We ran r²SCAN + one-dimensional multiphonon theory with HSE06 coupling on the (Sc(Hf)–V(O)) defect complex in ordered Hf0.5Zr0.5O2 (space group Pc) (on the O sublattice with 2 Hf and 1 Zr neighbours, average bond length 2.11 Å, total magnetization 1 μB for q = -2 and 0 μB for q = -3, in a metastable structure at q = -2) (remark: the pair isn't bound at some charges; depends on where the coupling is taken; such values missed their lab check badly, and real capture can be far faster) and found that its electron capture cross-section σn at 300 K via direct multiphonon emission, defect charge q = -2 before capture is 3.9e-20 cm². We ran ωB97M-V//ωB97X-D3(BJ) on gas-phase silyl group transfer between SiF4 and SiH2Cl2 producing SiHCl2SiF3 and HF and found that its Eckart tunnelling factor κ at 100 °C for the highest TS is 2.6, its Eckart tunnelling factor κ at 200 °C for the highest TS is 1.7, its Eckart tunnelling factor κ at 300 °C for the highest TS is 1.4 and its Eckart tunnelling factor κ at 400 °C for the highest TS is 1.3. When vacancy-mediated migration of cadmium in vanadium mononitride (VN) (space group P-6m2) (N-substitutional, in a pair with V_N, rich limits at Δμi = 0 or zero vacancy formation energy, whichever is reached first, without other compounds) is calculated with r2SCAN (remark: this method missed its lab check; a structure wasn't relaxed in its final electronic state; an upper bound; diffusion in real samples may be far faster), the activation energy of diffusion with equilibrium vacancies, V-rich is 3.76 eV and the activation energy of diffusion with equilibrium vacancies, N-rich is 6.47 eV. We ran r²SCAN+rVV10 on the band of the N-C stretch of CH2 bonded to C and N (mixed with the N-C stretch of CH3 bonded to N; the higher in wavenumber of 2 such; 3 modes per cell) at the reacting site after the step N-H* + Hf(NEtMe)4 → N-Hf(NEtMe)3* + HNEtMe on Si(100)-(2×1), with one NH2 and one H on each dimer, and every NH2 on the same side of the row (1.2 nm² cell) (remark: the product may have lower forms) and found that its intensity-weighted harmonic frequency ΣI_iω_i/ΣI_i is 1173 cm-1 and its harmonic frequency with H replaced by D is 1163 cm-1. When B_Ga at the Sb core of the 90° Shockley partial dislocation in gallium antimonide (GaSb) (space group F-43m) (Burgers vector 1/6⟨112⟩, line along ⟨110⟩, glide plane (111), core structure: glide set, with the double-period reconstruction, one defect per 17.3 Å of line) is calculated with HSE06 on r²SCAN geometries (remark: the same calculation in r2SCAN missed its lab check in Si; an electronic state is unsure), the binding energy to the dislocation (positive = attractive) at a Fermi level 0.1 eV above the VBM is 0.37 eV and the binding energy to the dislocation (positive = attractive) at a Fermi level 0.58 eV above the VBM is 0.63 eV. We ran RPBE//r²SCAN+rVV10 on the reaction Si2H5* → SiH2* + SiH3* (decomposition of an adsorbed fragment; the group's SiH3 moves to a surface Ge atom that is three or more bonds from its site, and its Si atom bonds to a surface Ge atom that is two bonds from its site) at the two atoms of one dimer (Ge-Si2H5 and Ge-H) on otherwise adsorbate-free Ge(001)-(2×1) (surface supercell of 2.56 nm²) (remark: not checked against measurements; the reference surface relaxed to a lower form) and found that its energy of reaction to the product, lowest-energy site found is -0.28 eV. We ran rev-vdW-DF2//r²SCAN+rVV10 on a neutral C atom on As's site in clean GaAs(001)-c(4×4)β, strained by −3.0% in its plane (surface supercell of 1.20 nm²) (remark: r2SCAN+rVV10 missed its lab check) and found that its ΔE_seg from layer 8 to the top layer (negative values favour segregation) is 0.93 eV, its segregation energy from the eighth atomic layer to the second atomic layer (a fourfold site next to two anions) (negative if favourable) is 0.28 eV, its segregation energy from the eighth atomic layer to the second atomic layer (a threefold site next to one anion) (negative if favourable) is 0.68 eV, its layer-8-to-layer-4 segregation energy, negative if favored is -0.36 eV and its energy change on moving the substituent from the eighth atomic layer to the sixth (negative if favourable) is 0.00 eV. We ran r²SCAN+rVV10 on an isolated W adatom on W(110) with 0.25 ML of Ir substituted into the surface layer (remark: not checked against measurements; the added element's arrangement is assumed) and found that its adatom migration barrier for hopping in the most favourable direction is 1.587 eV and its exchange-mechanism migration barrier of the adatom at the surface is 1.988 eV.